Calculated properties

With r²SCAN+rVV10, we obtain for V_Al[0] in ordered Ga0.5Al0.5Sb in #160 (Al-rich) a formation energy of 2.7 eV.